Computed values

tetragonal AlGePt6 (space group P4/mmm, No. 123), at a pressure of 1.5 GPa by PBEsol => a-axis length 3.879 Å, c-axis length 7.792 Å, density ρ 17.99 g cm⁻³, mean nearest-neighbour distance 2.730 Å, average distance from the Ge site to its 12 nearest neighbors 2.763 Å
InTeI, sheet, +1.5% uniaxial strain along a shortest lattice vector by PBE => ionization potential 6.21 eV
NiSi (space group F-43m) by MACE-MPA-0 (machine-learned potential) => relative energy E_rel (reference: P213 structure) 729.6 meV atom⁻¹
monoclinic AsGa2P (space group Cm, No. 8), uniaxial strain ∥ [001]: +1.6%, transverse dimensions constant by PBEsol => directionally averaged hole effective mass (harmonic mean) 0.156 m_0, energy relative to the unstrained structure 2.029 meV atom⁻¹, uniaxial stress (tension positive) 2.077 GPa